Task: estimate the r2SCAN+rVV10 result for the reaction MoOCl4 → MoOCl3* + Cl* on Ge(100)-(2×1), with one H on each dimer atom (1.28 nm² cell).
Answer: Mo-Ge distance in the product between the atoms that were meant to bond 3.31 Å and Cl-Ge distance of the bond formed in the reaction, in the product geometry 2.35 angstrom